## α-cristobalite SiO2(101) with 4.9 single silanols per nm², reaction O-GaMe2* + MeNH2 → O-GaMe(NHMe)* + CH4 (co-reactant's ligand exchange; following O-H* + GaMe3 → O-GaMe2* + CH4; the grafted Ga is bonded to one O and one OH of the surface), 1.63 nm² cell
r2SCAN+rVV10 results
remark: includes a rearrangement of the surface
zero-point correction to the adsorption energy before reaction: 0.05 eV